First-principles data

GW (G₀W₀@PBE) run on tetragonal ordered Mg0.5Hg0.5S (space group P-4m2, No. 115), at 1 GPa finished: calculated Eg (direct) = 2.091 eV
DFT (PBEsol) run on SnPtS4 (space group Imma) finished: calculated Eg (direct) = 0.971 eV
DD-RSH-CAM run on rhombohedral zinc fluoride (ZnF2) (space group R-3m, No. 166) finished: calculated Eg (direct) = 10.53 eV [experimental value: ZnF2 (P42/mnm): band gap 7.0 eV]
DD-RSH-CAM run on SrPb5Te6 (space group C2/m), +1.5% biaxial strain in the (010) plane finished: calculated Eg (direct) = 1.433 eV
hybrid DFT (HSE06) run on tetragonal Sr2Ca2Sb2S (space group I4/mmm, No. 139), on the lattice of Sr2Ca2Bi2S finished: calculated Eg (direct) = 1.724 eV
B1WC run on RbRhTe2 (space group R-3m) finished: calculated Eg (direct) = 1.429 eV
hybrid DFT (HSE06) run on orthorhombic silver aluminum telluride (AgAlTe2) (space group Pmn2_1, No. 31), +0.8% biaxial strain in the (100) plane finished: calculated Eg (direct) = 0.743 eV, strain energy Es = 0.822 meV per atom, average in-plane stress (σxx + σyy)/2 (tensile > 0) = 0.554 GPa [experimental value: unstrained AgAlTe2 (I-42d): band gap 2.27 eV]
DFT-LDA run on orthorhombic ordered Si0.5Sn0.5O2 (space group Cmmm, No. 65) finished: calculated Eg (direct) = 2.201 eV
revPBE0 run on cubic LiBeSb (space group F-43m, No. 216) finished: calculated Eg (direct) = 3.153 eV
B3PW91 run on Ca2Ge2PAs3 (space group C2) finished: calculated Eg (direct) = 2.089 eV
hybrid DFT (HSE06) run on orthorhombic Cu2CdGeS2Se2 (space group Fmm2, No. 42), -3.6% biaxial strain in the (001) plane, other dimensions held finished: calculated Eg (direct) = 1.502 eV, average in-plane stress (σxx + σyy)/2 (tensile > 0) = -6.336 GPa
WC run on zinc-blende CdSe (space group F-43m), +2% uniaxial strain along [110], other dimensions held finished: calculated Eg (direct) = 0.379 eV [experimental value: unstrained CdSe (sphalerite, F-43m): band gap 1.7 eV (300 K, direct)]
DD-RSH-CAM+SOC run on tetragonal LuAu2GaS4 (space group I-4, No. 82) finished: calculated Eg (direct) = 2.004 eV
HSEsol+SOC run on rhombohedral ordered In0.625Al0.375As (space group R3m, No. 160) finished: calculated Eg (direct) = 0.865 eV
hybrid DFT (HSE06) run on chalcopyrite beryllium silicon nitride, +2% biaxial strain in the (110) plane finished: calculated Eg (direct) = 4.875 eV
HSE12 run on montroydite (mercury(II) oxide), +2.25% shear strain between [100] and [001] finished: calculated Eg (direct) = 3.457 eV